We ran SevenNet-0 (machine-learned potential) on Ta2S5 [Cmmm] (remark: doubtful: it relaxed to a cell whose proportions differ from the given one's by over 8%; without LO-TO splitting) and found that its highest zone-center phonon is 414 cm⁻¹.

We ran HSE12 on tetragonal Ba-Sr-Sn compound BaSrSn [P4/nmm, tetragonal] and found that its calculated smallest direct gap is 0.664 eV.

When Ti2Ni [I4/mmm] (+2.4% biaxial strain in the (001) plane) is calculated with r²SCAN+rVV10, the calculated band gap is 0.00 eV.

When monoclinic Rb₂SrCd₂S₄ (rubidium strontium cadmium sulfide) [C2/m, monoclinic] (-1% biaxial strain in the (001) plane) is calculated with PET-OMAD-S (machine-learned potential), the energy relative to the unstrained cell is 1.128 meV/atom and the mean in-plane stress, positive in tension is -0.657 GPa.

When Mo2RhAg [Pmmm] (on the lattice of Mo2RhNi) is calculated with DFT (LDA), the density of states within about 0.2 eV of the Fermi level is 0.753 states/eV per atom and the mean Fermi velocity is 4.177 10⁵ m/s.

When tetragonal Cd-Sc-Ag compound CdSc₂Ag [P4/mmm, tetragonal] is calculated with DFT (r2SCAN), the formation energy is -0.31 eV per atom.

When rhombohedral Ba₂AgAs (barium silver arsenide) [R3̄m, rhombohedral] is calculated with LDA (VWN), the calculated band gap is 0.66 eV.

We ran hybrid DFT (HSE06) on orthorhombic Sc₂GaP (scandium gallium phosphide) [Cmcm, orthorhombic] (-1% biaxial strain in the (001) plane) and found that its volume is 19.2 Å³ per atom.

When triclinic Na₃InI₅Cl [P1, triclinic] is calculated with DFT (r2SCAN), the highest zone-centre vibration of the computed cell is 189.5 cm⁻¹ and the energy of mixing from Na3InCl6 and Na3InI6 in the R-3 structure is 9.029 meV/atom.

We ran evGW0@r²SCAN on tetragonal Rb₂SeBr₄ [I4/mmm, tetragonal] (+2% biaxial strain in the (110) plane, other dimensions held) and found that its calculated band gap is 4.55 eV.

When monoclinic La₃AgO₆ (lanthanum silver oxide) [P2/m, monoclinic] is calculated with DFT (r2SCAN), the volume is 15.5 Å³ per atom.

We ran hybrid DFT (HSE06) on orthorhombic BaZn₂AlSi (barium zinc aluminum silicide) [Fmm2, orthorhombic] and found that its density of states within about 0.4 eV of the Fermi level is 0.254 states/eV per atom and its highest zone-centre vibration of the computed cell is 331.8 cm⁻¹.